Calculations on an interstitial O atom in K₂Na₆Ni₃Ga₄ in P-3m1 with r²SCAN+rVV10 yield a binding energy of one added O atom of 3.89 eV, a volume that one added O atom takes up of -31.9 Å³ and a change of the cell's net moment with one O atom added of 0.00 μB.